{"formula": "low-density amorphous structure of InGaZnO4 at 5.53 grams per cubic centimetre", "case": "O atom (bonded to 2 Ga; 2.83 Å from the defect) at interstitial H (charge -1; as H on metal; nearest metals Ga at 1.5 Å, Ga at 2.5 Å, Ga at 2.6 Å, Zn at 3.2 Å and Ga at 3.4 Å)", "xc": "HSE06 on r²SCAN geometries", "remark": "such values missed their lab check; a learned potential made the glass; usually not the lowest form at this charge; includes a lasting rearrangement of the glass", "¹⁷O quadrupole coupling C_Q (eQV_zz/h) [MHz]": -6.96}
{"formula": "amorphous In-Ga-Zn-O (In:Ga:Zn = 4:1:1)", "case": "O atom (bonded to 2 In and 1 Zn at 1.93 to 2.08 Å), quenched structure 1, no defects", "xc": "r²SCAN", "remark": "such values missed their lab check; a learned potential made the glass", "¹⁷O quadrupole coupling C_Q (eQV_zz/h) [MHz]": 5.05, "electric-field-gradient (EFG) asymmetry η": 0.16}
{"formula": "amorphous In-Ga-Zn-O (In:Ga:Zn = 1:1:2)", "case": "O atom (bonded to 1 In, 1 Ga and 2 Zn; 3.21 Å from the defect) at an O vacancy (charge +2; the missing O was bonded to 2 In and 2 Zn; nearest metals In at 2.0 Å, Zn at 2.4 Å, In at 2.5 Å, Zn at 3.2 Å and Zn at 3.3 Å)", "xc": "HSE06 on r²SCAN geometries", "remark": "such values missed their lab check; a learned potential made the glass; includes a lasting rearrangement of the glass", "¹⁷O quadrupole coupling C_Q (eQV_zz/h) [MHz]": -2.31}
{"formula": "amorphous In-Ga-Zn-O (In:Ga:Zn = 2:1:1)", "case": "O atom (bonded to 4 In; 2.78 Å from the defect) at an O vacancy holding two H (charge 0; as two H on metals; the missing O was bonded to 1 In, 1 Ga and 1 Zn; nearest metals Zn at 1.5 Å, Ga at 2.0 Å, In at 2.2 Å, Ga at 2.8 Å and Zn at 3.7 Å)", "xc": "r²SCAN", "remark": "such values missed their lab check; a learned potential made the glass", "¹⁷O quadrupole coupling C_Q (eQV_zz/h) [MHz]": 1.30, "electric-field-gradient (EFG) asymmetry η": 0.84}
{"formula": "amorphous In-Ga-Zn-O (In:Ga:Zn = 1:3:2)", "case": "O atom (bonded to 2 Ga and 1 Zn; 3.34 Å from the defect) at an O vacancy (charge 0; the missing O was bonded to 2 Ga and 1 Zn; nearest metals Ga at 1.6 Å, Ga at 1.7 Å, Zn at 1.8 Å, Ga at 3.7 Å and Zn at 3.9 Å)", "xc": "r²SCAN", "remark": "such values missed their lab check; a learned potential made the glass", "¹⁷O quadrupole coupling C_Q (eQV_zz/h) [MHz]": 5.45, "electric-field-gradient (EFG) asymmetry η": 0.69}
{"formula": "amorphous In-Ga-Zn oxide (In:Ga:Zn = 1:1:4)", "case": "O atom (bonded to 4 Zn; to 3 Zn without the defect; 3.12 Å from the defect) at an O vacancy holding two H (charge +2; as one H on metal and a hydroxyl; the missing O was bonded to 4 Zn; nearest metals Zn at 2.0 Å, Zn at 2.3 Å, Zn at 2.3 Å, Zn at 2.3 Å and Zn at 3.5 Å)", "xc": "LAK on r²SCAN geometries", "remark": "such values missed their lab check; a learned potential made the glass", "¹⁷O quadrupole coupling C_Q (eQV_zz/h) [MHz]": -3.79}